Task: estimate the MS-B86bl result for the neutral Rh_Zn defect in tetragonal RhPt₂Zn₄ [I4/mmm] (28-atom cell).
Answer: near-Fermi-level density of states (DOS, window half-width ≈ 0.4 eV) 0.363 states/eV per atom

Task: estimate the r²SCAN result for the neutral Vac_Hf defect (site 3 of 3) in monoclinic Hf₅ZrN₅ [C2/m] (33-atom cell).
Answer: near-Fermi-level density of states (DOS, window half-width ≈ 0.4 eV) 0.339 states/eV per atom

Q: What does r²SCAN+SOC give for the neutral Vac_Sn defect in tetragonal Zr₂Sn [I4/mcm] (24-atom cell)?
A: The near-Fermi-level density of states (DOS, window half-width ≈ 0.4 eV) is 0.641 states/eV per atom.

Task: estimate the r²SCAN+rVV10 result for the neutral Ru_Mn defect (site 2 of 4) in trigonal NbMn₈Ru₃ [P3m1] (36-atom cell).
Answer: near-Fermi-level density of states (DOS, window half-width ≈ 0.4 eV) 1.054 states/eV per atom

Q: What does r²SCAN+SOC give for the Nb_Pt defect (next to 3 Se and 3 Te) in trigonal ordered PtSe₁.₂Te₀.₈ [P-3m1] (1 in 20)?
A: The near-Fermi-level density of states (DOS, window half-width ≈ 0.4 eV) is 0.358 states/eV per atom.

Task: estimate the r²SCAN+rVV10 result for tetragonal Mn₂Rh₉Cu [P4/mmm].
Answer: near-Fermi-level density of states (DOS, window half-width ≈ 0.4 eV) 1.240 states/eV per atom, degree of spin polarisation around EF 33.36 % and maximum site-projected spin moment 3.800 μB

Q: What does PBEsol give for Ca6Sc2N2Bi3Sb [C2]?
A: The near-Fermi-level density of states (DOS, window half-width ≈ 0.4 eV) is 0.088 states/eV per atom and the energy relative to the composition-weighted average of Ca₃ScNSb₂ and Ca₃ScNBi₂ in their Immm forms is 0.843 meV/atom.

Task: estimate the r²SCAN+SOC result for the B_C defect (site 2 of 3) in rhombohedral Zr₈C₅N₃ [R-3m] (1 in 10).
Answer: near-Fermi-level density of states (DOS, window half-width ≈ 0.4 eV) 0.222 states/eV per atom